[r2SCAN meta-GGA] ZnInCd3 [Cm]: density of states within about 0.2 eV of the Fermi energy = 0.362 states/eV per atom
[r²SCAN+D3(BJ)-ATM] cubic LiIn3 [Pm-3m], on the lattice of In3Ga (remark: doubtful: the k-mesh, or the interpolation on it, may be too coarse): density of states within about 0.2 eV of the Fermi energy = 0.440 states/eV per atom, mean Fermi speed = 10.92 10⁵ m/s
[r²SCAN+rVV10+SOC] cubic GaCu2Zr [Fm-3m]: density of states within about 0.2 eV of the Fermi energy = 0.276 states/eV per atom, mean Fermi speed = 8.000 10⁵ m/s
[TM] tetragonal Ga2NiRhLa [I-4m2], on the lattice of SrRhNiGa2: density of states within about 0.2 eV of the Fermi energy = 0.634 states/eV per atom
[DFT-LDA] MnP-type tungsten phosphide [Pnma], +2% biaxial strain in the (010) plane: density of states within about 0.2 eV of the Fermi energy = 0.482 states/eV per atom, E_strained − E_unstrained = 17.31 meV/atom, mean in-plane stress (negative in compression) = 9.444 GPa
[HSE06 hybrid DFT] tetragonal CuCd5 [P4/mmm] (remark: doubtful: it relaxed to a cell whose proportions differ from the given one's by over 8%): density of states within about 0.2 eV of the Fermi energy = 0.286 states/eV per atom
[HISS] cubic RhHf3 [Fm-3m]: density of states within about 0.2 eV of the Fermi energy = 1.108 states/eV per atom, mean Fermi speed = 4.229 10⁵ m/s
[DFT (PBEsol)] RhCu2Ga [P4/mmm]: density of states within about 0.2 eV of the Fermi energy = 0.228 states/eV per atom, mean Fermi speed = 6.644 10⁵ m/s
[LDA (VWN)] tetragonal YIn2Si2 [I4/mmm]: density of states within about 0.2 eV of the Fermi energy = 0.556 states/eV per atom
[r2SCAN meta-GGA] trigonal Al3Rh2Ni [P-3m1]: density of states within about 0.2 eV of the Fermi energy = 0.607 states/eV per atom, Drude plasma energy ħω_p averaged over directions = 5.440 eV, in-plane Drude plasma frequency = 5.477 eV, c-axis Drude plasma frequency = 5.365 eV, direction-averaged ρλ = 9.409 10⁻¹⁶ Ω m², (ρλ)_ab = 9.348 10⁻¹⁶ Ω m²
[HSE12s] tetragonal PtIrW2 [I4/mmm]: density of states within about 0.2 eV of the Fermi energy = 0.479 states/eV per atom, mean Fermi speed = 6.209 10⁵ m/s
[DFT (PBEsol)] B20 nickel monosilicide [P2_13], -1.2% uniaxial strain along [001]: density of states within about 0.2 eV of the Fermi energy = 0.327 states/eV per atom, E_strained − E_unstrained = 0.635 meV/atom, uniaxial stress (tension positive) = -1.148 GPa
[WC+SOC] cubic Si4C3Ge [P-43m]: density of states within about 0.2 eV of the Fermi energy = 0.132 states/eV per atom
[rSCAN] L21 AlCo2Cr, +2% biaxial strain in the (001) plane: density of states within about 0.2 eV of the Fermi energy = 0.687 states/eV per atom, mean Fermi speed = 1.889 10⁵ m/s, spin polarisation in the vicinity of the Fermi level = 86.64 %, maximum local spin moment = 1.722 μ_B
[DFT (PBEsol)] cubic NiMnTaTi [F-43m], -0.5% biaxial strain in the (001) plane: density of states within about 0.2 eV of the Fermi energy = 1.082 states/eV per atom, mean Fermi speed = 2.882 10⁵ m/s, E_strained − E_unstrained = 0.403 meV/atom, mean in-plane stress (negative in compression) = -1.020 GPa
[DFT-LDA] tetragonal In2Pd [I4/mcm], +0.8% biaxial strain in the (100) plane: density of states within about 0.2 eV of the Fermi energy = 0.384 states/eV per atom
[HSE06 hybrid DFT] tetragonal PdRuSc2 [P4/mmm]: density of states within about 0.2 eV of the Fermi energy = 0.213 states/eV per atom, mean Fermi speed = 7.028 10⁵ m/s
[PBEsol+SOC] tetragonal Ir2HfTiY [I-4m2], on the lattice of YTiNbIr2: density of states within about 0.2 eV of the Fermi energy = 0.814 states/eV per atom
[DFT (PBEsol)] cubic Cu4RhSc [F-43m]: density of states within about 0.2 eV of the Fermi energy = 0.680 states/eV per atom, Hill shear modulus = 62.77 GPa, Hill Young's modulus E_H = 166.8 GPa, C11 = 251.7 GPa, C12 = 117.9 GPa, C44 = 60.18 GPa
[HSE06 hybrid DFT] trigonal Au2La2SbP [P3m1]: density of states within about 0.2 eV of the Fermi energy = 0.265 states/eV per atom
[PBEsol+U] tetragonal Co2BaGe2 [I4/mmm]: density of states within about 0.2 eV of the Fermi energy = 0.404 states/eV per atom
[DFT-LDA] monoclinic NiPdAg3 [P2/m]: density of states within about 0.2 eV of the Fermi energy = 0.582 states/eV per atom, maximum local spin moment = 0.002 μ_B
[optB88-vdW] cubic Ba3GeN [Pm-3m], on the lattice of Ba3SnN: density of states within about 0.2 eV of the Fermi energy = 1.470 states/eV per atom
[HSE06 hybrid DFT] cubic PtMo2Ti [F-43m]: density of states within about 0.2 eV of the Fermi energy = 1.193 states/eV per atom, mean Fermi speed = 2.778 10⁵ m/s
[DFT-LDA] rhombohedral SiB [R3m], on the lattice of AlB: density of states within about 0.2 eV of the Fermi energy = 0.260 states/eV per atom, mean Fermi speed = 12.53 10⁵ m/s
[HSE06 hybrid DFT] hexagonal close-packed aluminum, +0.8% uniaxial strain along [0001] (remark: doubtful: the k-mesh, or the interpolation on it, may be too coarse): density of states within about 0.2 eV of the Fermi energy = 0.377 states/eV per atom
[DFT-LDA] rhombohedral AuCo3Ca2 [R-3m], -1% biaxial strain in the (10-10) plane: density of states within about 0.2 eV of the Fermi energy = 0.892 states/eV per atom, spin polarisation in the vicinity of the Fermi level = -57.68 %, maximum local spin moment = 1.334 μ_B
[SCAN+rVV10] cubic Al2Co [Fm-3m]: density of states within about 0.2 eV of the Fermi energy = 0.584 states/eV per atom, mean Fermi speed = 6.028 10⁵ m/s
[DFT (PBEsol)] orthorhombic HfWO4 [Imm2], on the lattice of WTiO4: density of states within about 0.2 eV of the Fermi energy = 0.248 states/eV per atom
[WC] tetragonal CuRu2Hf3 [P4/mmm]: density of states within about 0.2 eV of the Fermi energy = 0.524 states/eV per atom
[r²SCAN+D4] trigonal AsP [P-3m1], at 4 GPa: density of states within about 0.2 eV of the Fermi energy = 0.147 states/eV per atom
[HSE06 hybrid DFT] tetragonal AgCu3 [I4/mmm], on the lattice of Pd3Ag: density of states within about 0.2 eV of the Fermi energy = 0.246 states/eV per atom, mean Fermi speed = 13.66 10⁵ m/s